Computed values

compound  case  theory  remark  change in forward barrier height due to zero-point energy, for hydrogen [eV]  ΔE_ZPE‡ (forward, D) [eV]  ZPE(transition state) − ZPE(final state) for hydrogen [eV]  zero-point contribution to the barrier of the back reaction with deuterium [eV]  zero-point energy of the products minus that of the reactants, with hydrogen [eV]  ZPE correction to ΔE_rxn with D in place of H [eV]
O dangling bond singly backed by Si near the interface of SiO2 on Si0.5Ge0.5(001) coherently strained to Si  5.3 Å into the amorphous SiO2 from interface 1, total charge 0, reaction: O-H → bare O + H on a nearby anion  r²SCAN  one path at one site in one model; only H's modes are counted; not checked against measurements  -0.088  -0.062  -0.092  -0.065  0.004  0.003